Simulation summary

formula  symmetry  method  remark  energy of mixing from Sn4Hg2S3Te3 and Sn4Hg2Se3Te3 in the Pm structure [meV/atom]
Sn4Hg2Se2STe3  Pm  SCAN+rVV10  doubtful: it includes the strain energy of another functional's geometry  -0.883